Computed values

polar orthorhombic (Pca21) Hf0.5Zr0.5O2 with Sn on 6.25% of the cation sites, (001) film at -2% biaxial strain, one quasi-random Hf15Zr15Sn2O64 cell, uniform polarization reversal through the tetragonal structure by r²SCAN (remark: the same calculation in r2SCAN+rVV10 missed its lab check; real films switch at far lower fields) => intrinsic coercive field for forward switching, from the steepest slope of the energy path 14.2 MV/cm, homogeneous-switching coercive field from the path's steepest slope, backward 16.8 MV/cm
commensurately strained Al0.25Ga0.75N on (0001) GaN, Ga atom (bonded to 3 N at 1.86 to 1.87 Å; 2.4 Å from the defect's centre; 6.0 Å into the GaN from the interface at the Ga face (0001) of GaN) at an N vacancy (charge +3; 6.2 Å into the GaN from the interface at the N face (000-1) of GaN) in a stack by HSE06 ΔSCF (remark: atoms' shifts narrowly missed their lab check; one small model of the interface; the alloy is an ordered stand-in) => Ga 2p CLS vs. the same atom with the defect absent 1.95 eV
SiO2/Si3N4, Si atom (bonded to 3 O at 1.65 to 1.68 Å and 1 Si at 2.38 Å; 1.3 Å from the defect's centre; 1.5 Å into the amorphous SiO2 from the interface) at an O vacancy (charge -1; spin moment 1 μB; 0.4 Å into the amorphous SiO2 from the interface) in a stack by HSE06 (remark: one small model of the interface; the carrier is trapped on other atoms nearby) => Si IAO charge (ground state) 1.39 e
wurtzite AlN co-doped with 25% Mg and 25% Zr on the cation sublattice, with the dopants restricted to every other basal plane, fully relaxed Al24Mg12Zr12N48 supercell by r2SCAN+rVV10 (remark: this method missed its lab check) => ε_∞,⊥ 5.39, electronic dielectric constant along [0001] 5.55
zinc-blende AsGa (F-43m, cubic), complex formed by a Ga monovacancy and a Si-on-As substitution, charge -2, C3v symmetry, atom: the defect's Si, with 3 Ga as neighbours by r²SCAN (remark: a nearby empty level may soften the modes too much) => highest local vibrational mode (LVM) frequency with only this atom allowed to move 337 cm⁻¹, second-highest vibrational wavenumber from the single-atom partial Hessian (all other atoms frozen) 337 cm⁻¹, lowest principal Einstein frequency of the atom with the rest of the lattice held fixed 149 cm⁻¹
amorphous In-Ga-Zn-O (In:Ga:Zn = 3:2:1), O atom (bonded to 2 In and 1 Ga; 3.62 Å from the defect) at interstitial H (charge -1; as a hydroxyl; nearest metals Ga at 2.4 Å, In at 2.7 Å, Ga at 2.8 Å, Ga at 3.0 Å and Ga at 3.0 Å) by r²SCAN (remark: not checked against measurements; a learned potential made the glass; metals trap two of the electrons, and in HSE06 such forms are almost never as stable as charge +1; without the cell's charged background, about 0.2 eV higher per unit of positive charge; with the core hole its sign may differ) => initial-state contribution to the O 1s binding energy shift from the average over O atoms in the defect-free film -0.79 eV, defect-induced initial-state shift in the O 1s binding energy of the same atom -0.03 eV
BaO3Ti (P4mm, tetragonal), (110) face, tetragonal perovskite structure, 16.8 Å slab, relaxed in the 1×1 cell, a cut that shares one atomic plane's atoms between the two sides, with O outermost on both sides, for the O atom 2.44 Å below the outermost atom by r²SCAN (remark: in r2SCAN the structure is unstable, or nearly so, even before it's strained; may depend on the slab's thickness) => out-of-plane displacement Δz from the bulk site (positive outward) 0.12 Å, displacement parallel to the surface from the ideal bulk site 0.22 Å, q_Bader -1.31 e, d_min(O-Ti) 1.903 Å
the transition state for diffusion of F into the Si-terminated TaSi2(10-12) surface, the most weakly bound atom of an adsorbed layer of 9.8 F atoms/nm² (10 per cell), with the others left on the surface, between its most stable site up to 2.15 Å deep and that 2.15 to 4.3 Å deep by rev-vdW-DF2 (remark: the layer reconstructs the surface, and other reconstructions may be lower; the saddle leads to a state with a displaced host atom) => height of F relative to the top atomic plane of the clean surface -2.65 Å, closest fluorine–tantalum contact distance 2.24 Å, closest fluorine–silicon contact distance 2.29 Å, distance between F and its nearest F neighbour in the adsorbed layer 5.17 Å, F Bader charge -0.80 e
La2O3(0001) (hexagonal, hydroxylated, 10.0 OH/nm²), band of the O-H stretch of weakly hydrogen-bonded OH bonded to three La (the lower in wavenumber of 2 such; one mode per cell) at the reacting site after the step O-HfCl3* + H2O → O-HfCl2(OH)* + HCl (earlier: HfCl4 binds at O-H and loses Cl as HCl), cell area 1.2 nm² by PBEsol (remark: not checked against measurements; one of several forms of this termination; the product may have lower forms) => per-cell infrared absorption intensity for light polarized normal to the surface 60 km/mol
GaF3(01-12) at its fivefold site, ligand transfer F* + NbCl5 → Cl* + NbFCl4, which hands Cl to a top Ga atom (originally bonded to 5 F), 2.01 nm² cell by r2SCAN+rVV10 (remark: the ligand ends on another atom) => zero-point correction to ΔE_r, non-interacting reactants to non-interacting products 0.00 eV
2H-AlN, complex formed by H in an interstitial position and a Sc-on-Al substitution, charge 0, spin 1/2, about Cs symmetry, nucleus: Sc with 1 H at 2.03 Å and 4 N at 2.05 to 2.11 Å, part of the defect, 2.03 Å from the atom with the most spin by r2SCAN on HSE06 geometries (remark: transition-metal guests' couplings missed their lab check; this charge is never the stable one) => isotropic component of the ⁴⁵Sc hyperfine interaction -8.50 MHz, axial ⁴⁵Sc HFC parameter b (A_∥ = A_iso + 2b) 12.5 MHz
unsupported monoclinic θ-Al2O3(010) film (C2/m, 7 cation layers), indices defined for lattice constants 11.8, 2.9, 5.6 Å, nothing adsorbed by PBEsol on r2SCAN+rVV10 geometries (remark: not checked against measurements) => surface energy per unit area (mean of both faces) 1.78 J m⁻², energy with respect to the bulk α phase (corundum structure, space group R-3c) 603.8 meV per cation
dissociation step *SiF2(CH3)2 → *SiF2CH3 + *CH3 on the (111) facet of Pt by r2SCAN+rVV10//rev-vdW-DF2 (remark: the same calculation in rev-vdW-DF2 missed its lab check) => activation energy from the adsorbed reactant 0.99 eV, apparent activation barrier, referenced to the gas-phase reactant 0.45 eV
amorphous In-Ga-Zn-O (In:Ga:Zn = 5:1:3), hydroxyl's O at interstitial H (charge -1; with two electrons trapped on metals) by HSE06 ΔSCF on r2SCAN geometries (remark: a learned potential made the glass; most sites may ionize in a larger cell; some sites aren't minima in HSE06; most sites include a lasting rearrangement of the glass; most sites are probably less stable than at charge +1) => 1σ spread of the O 1s core-level binding-energy shift over 26 sites 0.47 eV
monoclinic HfO2 (P21/c), Al on Hf's site next to interstitial Cu, in its lowest form at each charge by HSE06 (remark: not checked against measurements) => shift of the defect formation energy on -1.5% hydrostatic volume change, q = +2, Fermi level pinned at the valence band maximum 15 meV, shift of the defect formation energy on +1.5% hydrostatic volume change, q = +2, Fermi level pinned at the valence band maximum -43 meV, change in defect formation energy at -2% biaxial strain in the (001) plane for charge state +2, with the Fermi level at the VBM -203 meV, change in defect formation energy at +2% biaxial strain in the (001) plane for charge state +2, with the Fermi level at the VBM -2 meV, ΔE^f (q = +2, E_F = E_v, σ ∥ [100], ε = -1%) -15 meV, ΔE^f (q = +2, E_F = E_v, σ ∥ [100], ε = +1%) 10 meV
CNTi2 (I4_1/amd, tetragonal), vacancy-assisted Li migration, ordered-alloy cell, substitutional defect at Ti as a complex with a Ti monovacancy by RPBE on r2SCAN geometries (remark: the same calculation in r2SCAN missed its lab check) => activation energy for diffusion with a frozen-in vacancy concentration 3.60 eV
HfO4Si (I4_1/amd, tetragonal), complex formed by a F-on-O substitution and a B-on-Si substitution, charge -1, spin 1/2, about Cs symmetry, nucleus: O with 1 Si at 1.65 Å and 2 Hf at 2.10 to 2.11 Å, 2.66 Å from the atom with the most spin by r2SCAN on HSE06 geometries (remark: this charge is never the stable one; in a test radical the isotropic part was over 25% off the all-electron value) => ¹⁷O isotropic hyperfine coupling constant -65.4 MHz, ¹⁷O anisotropic HFCC A_aniso (A∥ = A_iso + 2A_aniso) -7.19 MHz
amorphous In-Ga-Zn oxide (In:Ga:Zn = 5:1:6), O atom (neighbours Zn at 2.01 Å (which has 4 O), In at 2.09 Å (4 O), In at 2.24 Å (5 O), In at 2.28 Å (6 O); 2.61 Å from the defect) at an O vacancy (charge 0; the missing O was bonded to 3 In and 1 Zn; nearest metals Zn at 1.6 Å, In at 2.1 Å, In at 2.3 Å, In at 2.8 Å and In at 2.9 Å) by HSE06 ΔSCF on r2SCAN geometries (remark: not checked against measurements; a learned potential made the glass) => O 1s chemical shift in binding energy, referenced to the average of all O sites in the defect-free film 0.46 eV
amorphous In2O3, O atom (bonded to 4 In; 2.81 Å from the defect) at an O vacancy (charge +2; the missing O was bonded to 4 In; nearest metals In at 2.1 Å, In at 2.1 Å, In at 2.6 Å, In at 3.0 Å and In at 3.5 Å) by r²SCAN (remark: such values missed their lab check; a learned potential made the glass) => NQCC C_Q for ¹⁷O 2.20 MHz, quadrupole asymmetry parameter η 0.60
amorphous SrTiO3, reaction Ti-O + H2 → Ti-H + H-O of one molecule with one Ti-O bond, at one 1.99 Å bond picked as typical, with the attacked Ti bonded to 5 O, and the leaving O to 2 Ti and 2 Sr at angles of 86°, 97° and 101° to the bond by r2SCAN+rVV10 (remark: this method missed its lab check on reaction energies; a learned potential made the glass; other bonds change too; the search is unsure in glasses with a metal; reducing the cations instead may be far more favourable) => energy change on reaction, starting from the free gas and the gas-free glass (negative when favoured) 1.21 eV
rupture of the Si–O bond of Si(NH2)2(OH)-OSiH3 (a model cluster for silicon oxynitride) by a water molecule with the aid of NH3 in aqueous solution, 1 M etchant, 3 more waters treated explicitly, associative channel by r2SCAN-D4/SMD//B3LYP-D4 (remark: this method missed its lab check; probably overstates the barrier, as another protonated group would leave first) => Gibbs energy of activation at 25 °C taken as the largest increase from the reactants or any preceding minimum 71.3 kJ mol⁻¹, lg(k/s⁻¹) per bond from Eyring theory at 25 °C and c(etchant) = 1 mol/L 0.3
AlMo3 (Pm-3n, cubic), helium trapped by the molybdenum vacancy, He coordinated by 10 Mo and 4 Al by RPBE on rescaled r2SCAN geometries (remark: not checked against measurements) => binding energy of interstitial helium to the vacancy excluding ZPE (positive for attraction) 3.56 eV, He–vacancy binding energy (relative to interstitial He, positive for attraction, with r2SCAN ZPE correction) 3.57 eV
bare WC(0001), ending in W, ordered monolayer of the amine C4H11N (R-NH2 → RNH2*, R = butyl) by optB88-vdW on rev-vdW-DF2 geometries (remark: not checked against measurements; a small difference, which magnifies errors) => grafting energy per additional molecule between grafting densities of 3.90 and 4.55 nm⁻² (negative = favourable) -1.2 eV, grafting energy per additional molecule between grafting densities of 4.55 and 5.47 nm⁻² (negative = favourable) -0.9 eV
N(CH3)3* on Al-terminated NiAl(100) by rev-vdW-DF2 (remark: this method missed its lab check) => adsorption energy E_ads (negative = bound) -1.19 eV, ΔE_f (vs. CH4(g), NH3(g), H2(g)) 1.43 eV